Simulation summary

B2 CoSi, uniaxial [111] strain of -0.5%
functional: DFT (PBEsol)
average DOS within approximately ±0.2 eV of the Fermi level: 0.900 states/eV per atom
mean magnitude of the group velocity on the Fermi surface: 2.448 10⁵ m/s
DOS spin polarization near E<sub>F</sub>: -54.13 %
largest on-site spin moment: 0.470 μ_B
E<sub>strain</sub>: 0.190 meV/atom
uniaxial stress (+ tensile, − compressive): -1.073 GPa

Sr<sub>3</sub>Cd<sub>2</sub>SnGe (Imm2)
functional: DFT (r2SCAN)
average DOS within approximately ±0.2 eV of the Fermi level: 0.498 states/eV per atom